First-principles data

With harmonic transition-state theory on r2SCAN+rVV10//rev-vdW-DF2, we obtain for the reaction Ti(N(CH3)2)2Cl* → Ti(N(CH3)2)Cl* + N(CH3)2* on Si-terminated C54-TiSi2(111) (remark: the same calculation in rev-vdW-DF2 missed its lab check on barriers) a log10 of the forward rate constant in s⁻¹ (200 °C) of 12.2, a log10 of the forward rate constant in s⁻¹ (300 °C) of 12.4, a log10 of the forward rate constant in s⁻¹ (400 °C) of 12.4 and a log10 of the backward rate constant in s⁻¹ (300 °C, per site at unit coverages) of 9.7. With harmonic transition-state theory on rev-vdW-DF2, we obtain for SiH2I* → SiH2* + I* on Mo(110) (remark: this method missed its lab check on barriers; the saddle is mainly another motion than the bond's breaking) a log10 of the forward rate constant in s⁻¹ (200 °C) of 8.9, a log10 of the forward rate constant in s⁻¹ (300 °C) of 9.4, a log10 of the forward rate constant in s⁻¹ (400 °C) of 9.8 and a log10 of the backward rate constant in s⁻¹ (300 °C, per site at unit coverages) of -4.1. With harmonic transition-state theory on rev-vdW-DF2, we obtain for Al(C2H5)F(a) → AlF(a) + C2H5(a) at the Al-terminated RuAl(100) surface (remark: this method missed its lab check on barriers) a log10 of the forward rate constant in s⁻¹ (200 °C) of 7.7, a log10 of the forward rate constant in s⁻¹ (300 °C) of 8.6, a log10 of the forward rate constant in s⁻¹ (400 °C) of 9.2 and a log10 of the backward rate constant in s⁻¹ (300 °C, per site at unit coverages) of 10.8. Calculations on the elementary step SiCH3(ads) + H(ads) → CH4(ads) + Si(ads) on Ir(111) with harmonic transition-state theory on optB88-vdW//rev-vdW-DF2 (remark: the same calculation in rev-vdW-DF2 missed its lab check on barriers) yield a log10 of the forward rate constant in s⁻¹ (200 °C, per site at unit coverages) of -10.2, a log10 of the forward rate constant in s⁻¹ (300 °C, per site at unit coverages) of -6.1, a log10 of the forward rate constant in s⁻¹ (400 °C, per site at unit coverages) of -3.3 and a log10 of the backward rate constant in s⁻¹ (300 °C, per site at unit coverages) of -0.8. With harmonic transition-state theory on rev-vdW-DF2, we obtain for the reaction CH3CC* → CH2CC* + H* on Si-terminated NbSi2(10-12) (remark: this method missed its lab check on barriers) a log10 of the forward rate constant in s⁻¹ (200 °C) of 1.9, a log10 of the forward rate constant in s⁻¹ (300 °C) of 3.8, a log10 of the forward rate constant in s⁻¹ (400 °C) of 5.1 and a log10 of the backward rate constant in s⁻¹ (300 °C, per site at unit coverages) of 5.3. With harmonic transition-state theory on rev-vdW-DF2, we obtain for the reaction Al(CH3)2BrCl* → Al(CH3)BrCl* + CH3* on Al-terminated Al3Ti(110) (remark: this method missed its lab check on barriers) a log10 of the forward rate constant in s⁻¹ (200 °C) of 2.2, a log10 of the forward rate constant in s⁻¹ (300 °C) of 3.8, a log10 of the forward rate constant in s⁻¹ (400 °C) of 5.0 and a log10 of the backward rate constant in s⁻¹ (300 °C, per site at unit coverages) of 0.3. Calculations on surface decomposition of CH2CC* to CHCC* + H* on the Si termination of tetragonal-phase MoSi2(112) with harmonic transition-state theory on RPBE//rev-vdW-DF2 yield a log10 of the forward rate constant in s⁻¹ (200 °C) of 3.9, a log10 of the forward rate constant in s⁻¹ (300 °C) of 5.5, a log10 of the forward rate constant in s⁻¹ (400 °C) of 6.6 and a log10 of the backward rate constant in s⁻¹ (300 °C, per site at unit coverages) of 0.9. Calculations on the reaction Ir(acac)(CO)2* → Ir(CH3C(O)CHC(CH2)O)(CO)2* + H* on Al/Ir-terminated IrAl(110) (acac: acetylacetonate) with harmonic transition-state theory on rev-vdW-DF2 (remark: this method missed its lab check on barriers) yield a log10 of the forward rate constant in s⁻¹ (200 °C) of 5.4, a log10 of the forward rate constant in s⁻¹ (300 °C) of 6.5, a log10 of the forward rate constant in s⁻¹ (400 °C) of 7.2, a log10 of the backward rate constant in s⁻¹ (300 °C, per site at unit coverages) of 1.4 and a log10 of the reaction probability per collision from the gas (300 °C) of 0.0.